Simulation summary

With r2SCAN, we obtain for the (10-10) surface of Ta2Ni3Ga (P63/mmc) a work function Φ of 4.74 eV.

Calculations on a (111̄) slab of Bi1 Ir1 O4 (#15) with r2SCAN yield a work function Φ of 4.92 eV.

Calculations on the (151) surface of TiWB (Cmcm) with r2SCAN yield a work function Φ of 3.84 eV.

With r2SCAN, we obtain for a (021) slab of Gd3 Pt1 (#62) a work function Φ of 3.25 eV.

With r2SCAN, we obtain for a (110) slab of Ni1 P1 V1 (#62) a work function Φ of 4.57 eV.

With r2SCAN, we obtain for the (10-10) surface of Ti2GaC MAX phase (P63/mmc) a work function Φ of 3.96 eV.

Calculations on the (061) surface of CrB-type HfAl (Cmcm) with r2SCAN yield a work function Φ of 4.42 eV.

Calculations on a (111) slab of Cu1 P1 Zr4 (#124) with r2SCAN yield a work function Φ of 3.68 eV.

Calculations on a (310) slab of Mg1 N5 Ti4 (#87) with r2SCAN yield a work function Φ of 2.74 eV.

Calculations on a (111) slab of Ga1 O1 Sc3 (#221) with r2SCAN yield a work function Φ of 4.02 eV.

With PBEsol, we obtain for a (041) slab of Au2 Ba3 Sn3 (#63) a work function Φ of 2.70 eV.

With r2SCAN, we obtain for a (105) slab of Hf1 Re5 Ta4 (#123) a work function Φ of 4.75 eV.